Calculated properties

Within DFT (PBE), a two-dimensional (2D) nanosheet of YLaTe6 (No. 38) (2-layer) is found to have a density of states within about 0.2 eV of the Fermi level of 0.244 states/eV per atom.